Computed values

1. RuB2 in Pmmn, +2% uniaxial strain along [001]: MACE-MPA-0 (machine-learned potential) lowest optical phonon frequency at Γ (imaginary shown as negative) 147.8 cm⁻¹
2. Ga2AlBAs4 in Pm: PET-OMat-S+D3(BJ) (machine-learned potential) lowest optical phonon frequency at Γ (imaginary shown as negative) 47.81 cm⁻¹
3. VS2 (vanadium sulfide), 2D form, at the lattice parameters of TaS2: WC lowest optical phonon frequency at Γ (imaginary shown as negative) 173.6 cm⁻¹
4. HfF2I2 in Cmmm, 1 GPa: PBE+D3(BJ) lowest optical phonon frequency at Γ (imaginary shown as negative) 36.86 cm⁻¹